the reaction CH3OH* → CH3* + OH* on Rh(111) precovered with 1.3 acac per nm², 1.57 nm² cell, acac: acetylacetonate / rev-vdW-DF2 (remark: not checked against measurements) / reaction energy E_rxn, non-interacting separate adsorbates: -0.11 eV
amorphous Si3N4 substrate covered with NH2 at 4.3 per nm² and NH at 4.3 per nm², etch step (*N)2(*NH)SiF + HF(g) + NH3(g) → (*N)2SiF2 + *NH2 + NH3(g) (HF breaking the Si-N back bond (to *NH), with NH3 as the proton's relay), fourfold-coordinated Si, initially 1.61 Å from F and 1.70/1.78/1.82 Å from its N neighbors, 1.70 Å bond dissociates, 1.16 nm² simulation cell / rev-vdW-DF2//r2SCAN+rVV10 (remark: not checked against measurements; one patch of a glass that a learned potential made; one site of one small amorphous model; other bonds change too; the surface is metastable, as it has a lower form) / ΔE_rxn (separated reactants → separated products, best site found): 1.08 eV
Si2H6* → 2 SiH3* at the Si-terminated NbSi2(10-12) surface covered beforehand by 7.8 CH3 per square nanometre, surface cell area 1.53 nm² / RPBE//rev-vdW-DF2 (remark: not checked against measurements; the surface itself rearranges; an adsorbed state may be short-lived; it may split as it lands; the layer rearranges into a higher form than its reference, and a lower one may exist; may include a further rebuilding of the surface) / reaction energy E_rxn, non-interacting separate adsorbates: 0.44 eV
otherwise H-covered Si(001)-2×1, with its top layer of Ge, reaction GeH2C4H9* → GeH3* + CH2C(CH3)2(g) (β-hydride elimination; the group's β H atom goes to the Ge atom that bore the alkyl) at the two atoms of one dimer (Ge-GeH2C4H9 and Ge-H), 2.36 nm² supercell / HSE06-D3(BJ)//r2SCAN+rVV10 with a ωB97M-V cluster correction (remark: not checked against measurements) / energy of reaction including desorption of the gaseous product: 1.22 eV / ΔE_rxn to the adsorbed products, prior to product desorption: 1.00 eV / ΔE for desorption of the volatile product: 0.22 eV
hydrogen-terminated germanium (111) with one Ge-H bond per top-layer atom, etch step (*Ge)GeF3 + HCl(g) → *GeH + GeClF3(g) (HCl breaking the last Ge-Ge back bond; once the site has reacted with 2 HF), 1.25 nm² surface cell / HSE06-D3(BJ)//r2SCAN+rVV10 (remark: not checked against measurements; may include the relief of strain in an etched pit) / net energy change from isolated reactants to isolated products: 0.04 eV / reaction energy from separated reactants to adsorbed products: -0.35 eV / energy required to desorb the volatile reaction product: 0.38 eV
CH3CH(CH3)NC(CH3)N* → CH3CH(CH3)NCCH3* + N* on θ-CuAl2(101) (Al/Cu-terminated) / r2SCAN+rVV10//rev-vdW-DF2 (remark: not checked against measurements; the surface itself rearranges) / reaction energy E_rxn, non-interacting separate adsorbates: 0.06 eV
the reaction HCHO* → HCO* + H* on Mo(110) precovered with 1.1 PhMe per nm², 1.75 nm² cell / rev-vdW-DF2 (remark: not checked against measurements) / reaction energy E_rxn, non-interacting separate adsorbates: -0.47 eV
clean GaN(0001) with N adatoms, strained by −1.5% in its plane, reaction 2 N (adatoms) → N2(g) (desorption of a group V dimer) at two adatoms in neighbouring hollows (bare N and bare N), not counting the cost of moving one adatom there from the 2×2 pattern, 1.02 nm² cell / RPBE//r2SCAN+rVV10 (remark: not checked against measurements) / energy change of reaction, final state = separated products: -0.53 eV
amorphous SiO2 with 4.1 OH per nm², reaction O-H* + O-Mn(C5H5)* → (O)2Mn* + CpH (later ligand exchange; following O-H* + MnCp2 → O-Mn(C5H5)* + CpH; the grafted Mn is bonded to one O and one OH of the surface), 1.45 nm² cell / rev-vdW-DF2//r2SCAN+rVV10 (remark: not checked against measurements; one patch of a glass that a learned potential made) / energy change of reaction, final state = separated products: 1.07 eV / reaction energy with products still adsorbed: -0.05 eV / energy cost of desorbing the gaseous product from the surface: 1.12 eV
decomposition of adsorbed BH2N(C(CH3)(NCH3))(CH3) to adsorbed BHN(C(CH3)(NCH3))(CH3) and adsorbed H over Ru(10-11) / optB88-vdW//rev-vdW-DF2 (remark: not checked against measurements; a lower, chelated state may have been missed) / reaction energy E_rxn, non-interacting separate adsorbates: -0.28 eV
the reaction PF* → F* + P* on Al/Ru-terminated RuAl(110) / RPBE//rev-vdW-DF2 (remark: not checked against measurements) / reaction energy E_rxn, non-interacting separate adsorbates: -0.35 eV
the reaction Mo((CH3)3CN)2(N(CH3)2)2* → Mo((CH3)3CN)2(CH3NCH2)(N(CH3)2)* + H* on Si-terminated Mo3Si(110) / r2SCAN+rVV10//rev-vdW-DF2 (remark: this method puts whole depositions too far uphill) / reaction energy E_rxn, non-interacting separate adsorbates: 0.53 eV
reaction NiO(tmeda)* → NiO* + tmeda* on Ni(111), tmeda: tetramethylethylenediamine / r2SCAN+rVV10//rev-vdW-DF2 (remark: this method puts whole depositions too far uphill) / reaction energy E_rxn, non-interacting separate adsorbates: 1.05 eV
amorphous-phase As2Se3, reaction Se-Se + HF → Se-F + H-Se of one molecule with one Se-Se bond, chosen typical bond 2.37 Å, attacked Se 1×Se + 1×As, leaving Se 1×Se + 1×As at 90° to the bond / r2SCAN on r2SCAN+rVV10 geometries (remark: the same calculation in r2SCAN+rVV10 missed its lab check on reaction energies; a learned potential made the glass) / energy change on reaction, starting from the free gas and the gas-free glass (negative when favoured): 1.53 eV
*SiH4 + *F → *SiH3 + *HF on the mixed Si/Ti-terminated Ti5Si3(0001) surface / RPBE//rev-vdW-DF2 (remark: not checked against measurements; the program warned about an electronic state) / reaction energy E_rxn, non-interacting separate adsorbates: 2.05 eV
reaction Si3H8* → SiH3SiH2* + SiH3* on Co/Si-terminated CoSi(100) precovered with 3.2 Me-amd per nm², 1.56 nm² cell, Me-amd: N,N'-dimethylacetamidinate / RPBE//rev-vdW-DF2 (remark: not checked against measurements; it may split as it lands; the layer has a lower arrangement that the search missed) / reaction energy E_rxn, non-interacting separate adsorbates: -0.18 eV
*CH3CH2CH2CH2 → *CH3CH2CH2CH + *H over Ir(100) / RPBE//rev-vdW-DF2 (remark: not checked against measurements) / reaction energy E_rxn, non-interacting separate adsorbates: -0.46 eV
reaction Ni(iPr-dad)2* → Ni(CH3CH(CH3)NCHCHNC(CH3)CH3)(iPr-dad)* + H* on Ni/Si-terminated NiSi(010) (axes b < a < c), iPr-dad: 1,4-diisopropyl-1,4-diazabutadiene / RPBE//rev-vdW-DF2 (remark: this method puts whole depositions too far uphill; may include a sideways shift of the top layer, which this method favours) / reaction energy E_rxn, non-interacting separate adsorbates: 0.80 eV
Si(100)-(2×1), with one F on each dimer atom, etch step (*Si)SnF3 → *SiF + SnF2(g) (SnF2 leaving; once the site has reacted with 2 F2; Sn in place of the reacting Si atom), 1.18 nm² cell / rev-vdW-DF2//r2SCAN+rVV10 (remark: not checked against measurements; may include the relief of strain in an etched pit) / ΔE_rxn to the adsorbed (pre-desorption) products: -1.02 eV
Ta(110) with 0.8 Br per nm² on its terrace, etch step *Ta + *Br → TaBr(g) (the Ta is an adatom, and takes Br from the terrace), 1.23 nm² cell / rev-vdW-DF2//r2SCAN+rVV10 (remark: not checked against measurements; its electronic state is in doubt; the open-shell product is less sure) / reaction energy with the separated products as the final state: 7.21 eV
hydroxyl-terminated hexagonal La2O3(0001) with a surface OH density of 10.0 nm⁻², reaction O-TaCl4* + H2O → O-TaCl3(OH)* + HCl (co-reactant's ligand exchange; following O-H* + TaCl5 → O-TaCl4* + HCl; the grafted Ta is bonded to two O of the surface; one surface proton has also moved), 1.20 nm² surface cell / HSE06-D3(BJ)//r2SCAN+rVV10 (remark: not checked against measurements) / E(separated products) − E(separated reactants): 0.37 eV / reaction energy from separated reactants to separated products, best site found: 0.29 eV / reaction energy from separated reactants to adsorbed products, before desorption: -0.11 eV / energy cost of desorbing the gaseous product from the surface: 0.48 eV
reaction HfCpCl2* → HfCpCl* + Cl* on Hf/N-terminated HfN(100) / RPBE//rev-vdW-DF2 (remark: this method puts whole depositions too far uphill) / reaction energy E_rxn, non-interacting separate adsorbates: -0.15 eV
fluorinated bixbyite In2O3(111) with 3.4 F/nm², ligand transfer F* + SiCl3(CH3) → Cl* + SiFCl2(CH3), which hands Cl to a top In atom (originally bonded to 3 O and 3 F), 1.78 nm² surface cell / RPBE//r2SCAN+rVV10 (remark: not checked against measurements) / energy of reaction between the separated reactants and the separated products: -0.63 eV / reaction energy from the separated reactants to the adsorbed products, before desorption: -0.25 eV / desorption energy of the gaseous reaction product: -0.38 eV
adsorbate-free GaP(110), etch step *PH2 + *PH → *P + PH3(g) (PH3 forming from PH2 and a neighbouring PH; once the site has reacted with 3 HCl), 1.25 nm² surface cell / RPBE//r2SCAN+rVV10 (remark: not checked against measurements; the initial surface may have a lower form; the product's form varies between like surfaces) / reaction energy E_rxn with the separated products as the final state: 1.11 eV / ΔE_rxn to the adsorbed (pre-desorption) products: 1.07 eV
fragmentation of adsorbed SiH2I2 into adsorbed SiH2I and one iodine adatom on the Si-terminated (112) face of tetragonal WSi2 with silicon predeposited at an areal density of 14.5 atoms/nm², surface cell area 1.24 nm² / rev-vdW-DF2 (remark: not checked against measurements; the surface itself rearranges; the layer rearranges into a lower form than its reference; an adsorbed state may be short-lived; the search may have missed a lower arrangement of the layer) / reaction energy E_rxn, non-interacting separate adsorbates: -1.28 eV
chlorine-covered germanium (001) 2×1 surface, reaction SiH3(g) + Cl* → SiH3Cl(g) (abstraction by a radical) at a surface Sn atom next to Ge, 2.56 nm² surface cell / r2SCAN+rVV10 (remark: not checked against measurements) / E(separated products) − E(separated reactants): -1.24 eV / reaction energy from separated reactants to adsorbed products, before desorption: -1.53 eV / energy cost of desorbing the gaseous product from the surface: 0.29 eV
decomposition of adsorbed HCOOH to adsorbed HCO and adsorbed OH on the Pt(111) surface / optB88-vdW//rev-vdW-DF2 (remark: not checked against measurements) / reaction energy E_rxn, non-interacting separate adsorbates: 0.67 eV
amorphous-phase TiSi2O6, reaction Ti-O + NH3 → Ti-NH2 + H-O of one molecule with one Ti-O bond, attack on Ti bonded to 5 O, cleaving one typical 1.93 Å bond to O that links 3 Ti, at 92° and 128° to that bond / r2SCAN on r2SCAN+rVV10 geometries (remark: the same calculation in r2SCAN+rVV10 missed its lab check on reaction energies; a learned potential made the glass; other bonds change too; the search is unsure in glasses with a metal) / energy change on reaction, starting from the free gas and the gas-free glass (negative when favoured): 0.56 eV
amorphous-phase Hf2Si2O5N2, reaction Hf-O + HCl → Hf-Cl + H-O of one molecule with one Hf-O bond, for scission of one 2.24 Å bond chosen for a low saddle-point energy, between the attacked Hf (bonded to 3 O, 2 N) and the leaving O (bonded to 1 Si, 2 Hf, at 110° and 112° to the bond) / PBE0-D3(BJ) on r2SCAN+rVV10 geometries (remark: the same calculation in r2SCAN+rVV10 missed its lab check on reaction energies; a learned potential made the glass; other bonds change too; the search is unsure in glasses with a metal; the molecule falls apart with no barrier; the attacked bond doesn't fully break; includes a lasting rearrangement of the glass) / energy change on reaction, starting from the free gas and the gas-free glass (negative when favoured): -0.71 eV
the reaction Ir(C2H4)2(Cp)* → Ir(C2H4)(Cp)* + C2H4* on Si-terminated IrSi(011) (axes b < a < c) / optB88-vdW//rev-vdW-DF2 (remark: this method puts whole depositions too far uphill) / reaction energy E_rxn, non-interacting separate adsorbates: -0.98 eV
reaction Si2H6* → 2 SiH3* on Si-terminated PtSi(011) (axes b < a < c) precovered with 5.1 F per nm², surface cell area 1.58 nm² / r2SCAN+rVV10//rev-vdW-DF2 (remark: not checked against measurements; it may split as it lands) / reaction energy E_rxn, non-interacting separate adsorbates: -0.56 eV
decomposition of CH3NH2* into CH2NH2* and H* over the Mo/Si-terminated (110) facet of MoSi2 in its tetragonal phase / RPBE//rev-vdW-DF2 (remark: not checked against measurements) / reaction energy E_rxn, non-interacting separate adsorbates: 0.68 eV